Pt3CoFe2 (P2/m) was studied in PBEsol+DMFT, where its highest long-lived on-site d-electron moment in the paramagnetic (PM) phase equals 2.707 μB and its highest instantaneous on-site magnetic moment of the d electrons equals 2.899 μB. AuSr2P (R-3m) was studied in PBEsol, where its C33 equals 35.63 GPa, its C44 equals 27.38 GPa, its ν_H equals 0.272, its v_L (polycrystal) equals 3.295 km s⁻¹, its transverse acoustic velocity v_T in polycrystalline form equals 1.844 km s⁻¹ and its Debye temperature from elastic wave velocities equals 196.3 K. Within r2SCAN, In2Zn2ScLu3 (I4mm) is found to have a ΔH_f of -0.46 eV atom⁻¹. MoHf2C3 (C2/m) was studied in BEEF-vdW, where its atomic volume equals 11.7 A^3/atom.